Computed values

r2SCAN gives the (411) surface of pyrochlore Bi2Sn2O7 in Fd-3m a work function φ of 5.77 eV.
r2SCAN predicts that the (110) surface of Ti4Rh3 in I4/mmm, tetragonal has a work function φ of 4.15 eV.
r2SCAN+rVV10 predicts that the (010) surface of AgSn2Se3 in Immm, orthorhombic has a work function φ of 4.48 eV.
As measured, Hf (P63/mmc) has a work function of 3.9 eV (commercially pure, 0.2-3% Zr). r2SCAN gives the (10-10) surface of hcp Hf in P63/mmc a work function φ of 3.88 eV.